| crystal | system | functional | remark | result |
|---|---|---|---|---|
| the gas-phase dissociation SnH(vinyl) → SnH + C2H3 | - | B2GP-PLYP-D3(BJ)//ωB97X-D3(BJ) | not checked against measurements | energy required to break the bond at T = 0 K 2.77 eV |
| O₂ on pristine rutile-type TiO₂(110) | coverage 0.87 per nm², intact | r2SCAN+rVV10 | - | minimum O-Ti distance between adsorbate O and surface Ti 2.56 Å; largest change in O-O bond length on adsorption -0.001 Å |